monoclinic ZrCu₂ (P2₁/m), same cell size and shape as ZrGe₂ by r2SCAN => density of states within about 0.2 eV of the Fermi level 0.987 states/eV per atom
tetragonal Ir₅Ni (P4/mmm), +2% (110) biaxial strain by PBEsol => density of states within about 0.2 eV of the Fermi level 1.131 states/eV per atom, energy relative to the unstrained cell 19.02 meV/atom, mean in-plane stress, positive in tension 10.92 GPa
monoclinic InSn₂ (C2/m) by r2SCAN => density of states within about 0.2 eV of the Fermi level 0.503 states/eV per atom, mean Fermi velocity 11.38 10⁵ m/s, Drude plasma energy (mean over directions) 10.00 eV, resistivity times mean free path, ρλ (mean over directions) 7.168 10⁻¹⁶ Ω m²
ScPd2Ga (P63/mmc) by WC => density of states within about 0.2 eV of the Fermi level 0.635 states/eV per atom
orthorhombic V₅Ge (Cmmm), pressurized to 10 GPa by PBEsol => density of states within about 0.2 eV of the Fermi level 0.874 states/eV per atom
InGa2Bi3 (I-4m2) by SG4 => density of states within about 0.2 eV of the Fermi level 0.121 states/eV per atom
orthorhombic ScInAuAl (Pmmm), same cell size and shape as ScInGaAl by r2SCAN => density of states within about 0.2 eV of the Fermi level 0.402 states/eV per atom
Ti3Zn2Ge (P4/mmm) by r2SCAN => density of states within about 0.2 eV of the Fermi level 0.652 states/eV per atom, spin polarisation near the Fermi level 4.04 %, largest spin moment on one atom 0.914 μB, Drude plasma energy (mean over directions) 4.154 eV, Drude plasma energy (in the basal plane) 4.736 eV, Drude plasma energy (along c) 2.630 eV
hexagonal Ca₂InCuP₂ (P6̄m2), same cell size and shape as Ca₂AuCuP₂ by r2SCAN+SOC => density of states within about 0.2 eV of the Fermi level 0.417 states/eV per atom
orthorhombic ScGeSe₃ (Cmc2₁), +0.5% (010) biaxial strain by LDA => density of states within about 0.2 eV of the Fermi level 0.285 states/eV per atom
tetragonal TiNbSb (I4mm) by PBEsol => density of states within about 0.2 eV of the Fermi level 0.621 states/eV per atom, mean Fermi velocity 3.703 10⁵ m/s, shear modulus (Hill average) 82.40 GPa, Young's modulus (Hill average) 209.0 GPa, elastic constant C11 230.8 GPa, elastic constant C12 110.4 GPa
tetragonal MgScTi (P4/nmm) by HISS => density of states within about 0.2 eV of the Fermi level 0.650 states/eV per atom
orthorhombic SrPdPt₂O₆ (Cmmm), +4.5% (100) biaxial strain by LDA => density of states within about 0.2 eV of the Fermi level 0.363 states/eV per atom
ω-titanium, uniaxial strain ∥ [11̄00]: +2.4%, transverse dimensions constant by PBEsol (remark: doubtful: the average over energy may be far from the value at the Fermi level itself, and can even change the other way) => density of states within about 0.2 eV of the Fermi level 1.006 states/eV per atom
rhombohedral HgMn₄S₂Te₃ (R3m) by PBEsol (remark: not the ground state) => density of states within about 0.2 eV of the Fermi level 0.528 states/eV per atom, spin polarisation near the Fermi level -48.92 %, largest spin moment on one atom 4.321 μB
tetragonal Mo₆IrCu (P4/mmm) by SCAN => density of states within about 0.2 eV of the Fermi level 0.705 states/eV per atom